lithium magnesium borate (space group #2) by DD-r2SCANH => theoretical E_g^dir 9.291 eV